Calculated properties

formula, space group, method, energy relative to the composition-weighted average of AlInGa₂Sb₄ and AlInGa₂As₄ in their Pm forms [meV atom⁻¹]
AlInGa₂Sb₂As₂, "Pm, no. 6", DFT-PBEsol, 23.06